atomic Zn adsorbed on Ni(111) by detailed balance with unit sticking on RPBE//rev-vdW-DF2 (remark: the same calculation in rev-vdW-DF2 missed its lab check on binding energies) -> log10 of the desorption rate constant in s⁻¹ (200 °C) 2.9, log10 of the desorption rate constant in s⁻¹ (300 °C) 4.8, log10 of the desorption rate constant in s⁻¹ (400 °C) 6.1
substrate-free HfO₂ film 6 cation layers thick, cut parallel to the (101) plane of the tetragonal P42/nmc crystal, indexed on a 3.6 × 3.6 × 5.2 Å cell, bare, doped with 2 N for O and 1 O vacancy per 45 Å² cell, dopants in the middle layers by r2SCAN on r2SCAN+rVV10 geometries (remark: not checked against measurements; the doped film is only metastable) -> solution energy (taking up NH3 and giving off H2O) 2.913 eV per N, magnitude of the change on doping in the vacuum-level step 0.34 eV
clean (1̄11)-oriented monoclinic ZrO₂ surface, Cl atom (bonded to Zr of the surface) of reacted Si2Cl6 (split into Cl4Si2 (on O and Zr) and 2 × Cl (on Zr)), coverage 0.75 × 10¹⁴ cm⁻² by r2SCAN ΔSCF on r2SCAN+rVV10 geometries (remark: its lab check passed, but had no case like this; other products may be lower) -> core-level Cl 2p3/2 binding energy (from the vacuum level of the adsorbate-free surface, calibrated to one measured line) 203.01 eV
electron-induced dipolar dissociation of gaseous SnH₃Cl into H⁻ and SnH₂Cl⁺ by r2SCAN-D4//ωB97X-D3(BJ) (remark: not checked against measurements) -> thermochemical threshold energy at 0 K 10.29 eV
cobalt disilicide (221) surface, unreconstructed fluorite lattice, miscut from (111), terraces capped by a whole Si-Co-Si triple layer, energetically preferred edge in PBEsol with chemical potentials halfway between their limits, 6-coordinate Co as the most undercoordinated atom, bulk stoichiometry preserved by r2SCAN+rVV10 on rescaled PBEsol geometries (remark: not checked against measurements) -> work function 5.12 eV
Σ37 (743)[-111] symmetric tilt grain boundary in diamond-cubic Si by PBEsol (remark: not checked against measurements; may depend on the cell's size) -> work of separation 2.32 J/m²
gas-phase reaction TaCl(NMe2)4 → TaCl(NMe2)3 + NMe2 by ωB97M(2)//PBE0-D3(BJ) (remark: not checked against measurements) -> bond dissociation enthalpy at 298 K 307.7 kJ/mol
*CH₂CHCH₂ → *CH₂CCH₂ + *H over Ir(111) by RPBE//rev-vdW-DF2 (remark: not checked against measurements) -> reaction energy (each species adsorbed separately) 0.02 eV
single Cu adatom on a single pseudomorphic layer of Ag on Pt(111) by PBEsol (remark: the added element's arrangement is assumed) -> distance to the nearest Ag atom (at the easiest hop's saddle) 2.45 Å, height above the clean surface's outermost atom (at the easiest hop's saddle) 1.90 Å, Bader charge (at the easiest hop's saddle) 0.11 e, magnitude of its Hirshfeld spin moment (at the easiest hop's saddle) 0.00 μB
In-Ga-Zn oxide (amorphous, 3:1:2 metal atomic ratio), O atom (neighbours Zn at 1.89 Å (which has 4 O), In at 2.06 Å (5 O), In at 2.14 Å (5 O), In at 2.52 Å (6 O); 3.4 Å from the defect) at an O vacancy (charge 0; the missing O was bonded to 2 In, 1 Ga and 1 Zn; nearest metals In at 1.5 Å, In at 1.7 Å, Ga at 2.3 Å, Zn at 2.9 Å and Ga at 3.4 Å), broadening of 1 eV, energy axis shifted so the ZnO peak matches experiment by LAK with a full core hole on r2SCAN geometries (remark: not checked against measurements; a learned potential made the glass; includes a lasting rearrangement of the glass) -> peak cross-section of the O K-edge absorption (1st of 4 peaks) 0.91 Mb, peak cross-section of the O K-edge absorption (2nd of 4 peaks) 0.74 Mb, peak cross-section of the O K-edge absorption (3rd of 4 peaks) 0.56 Mb, peak cross-section of the O K-edge absorption (4th of 4 peaks) 0.48 Mb
MgAl2O4 spinel in Fd-3m, interstitial Cu by HSE06 (remark: a lower state may be missing; this method missed its lab check on levels) -> zero phonon line (electron capture at charge +2) 4.81 eV, relaxation energy (electron capture at charge +2) 1.51 eV, mean phonon energy (electron capture at charge +2) 76 meV, lower bound on the Huang Rhys factor (electron capture at charge +2) 19.8, classical barrier to nonradiative capture (electron capture at charge +2) 1.82 eV, emission peak if radiative (electron capture at charge +2) 3.31 eV
rhombohedral indium gallium zinc oxide in R3m, La(In) center, 1 × 10²⁰ neutral defects per cm³, ordered configuration, averaged over crystal directions by PBEsol (partly with r2SCAN force constants) + T-matrix and Boltzmann transport (remark: the same calculation in r2SCAN missed its lab check; the real, disordered material conducts heat much less well) -> lattice thermal conductivity at 300 K (free paths limited by boundaries to 20 nm) 5.06 W/(m K), lattice thermal conductivity at 300 K (free paths limited by boundaries to 100 nm) 8.65 W/(m K), lattice thermal conductivity at 300 K (free paths limited by boundaries to 1000 nm) 14.4 W/(m K)